| Compound | Symmetry | observed | Functional | ΔHf [eV per atom] |
|---|---|---|---|---|
| BeSiSb2 | I-42d, no. 122 | - | r2SCAN+rVV10 | 0.04 |
| RhSi | P21/c | RhSi (P213): formation enthalpy -122.17 kJ/mol, or -0.63312 eV/atom | r²SCAN | -0.82 |
| Ti6GaC4 | Cmcm, no. 63 | - | r²SCAN | -0.90 |
| HfTi4N4 | I4/m, no. 87 | - | r²SCAN | -1.76 |